Computed values

| compound | symmetry | system | method | remark | substitution energy [eV] |
|---|---|---|---|---|---|
| TaMo3Se8 (tantalum molybdenum selenide) | #25 | Cl substitutional on Se (site 3 of 4), 1 in 16 | r2SCAN+D3(BJ) | - | 0.24 |
| HfNi4Al3 | R-3m | Si substituting for Al (8-fold site), 1 in 12 | HSE06 | doubtful: it includes the strain energy of another functional's geometry | 0.50 |